## anatase (titanium dioxide), Sn_Ti center, charge 0
DFT-r2SCAN results
remark: such values missed their lab check, which had only other elements
initial-state Ti 2p core-level shift (CLS) in binding energy vs. pristine bulk, mean over 4 atoms 3.1 Å from the defect centre: -0.05 eV
initial-state Ti 2p core-level shift (CLS) in binding energy vs. pristine bulk, mean over 4 atoms 3.8 Å from the defect centre: -0.05 eV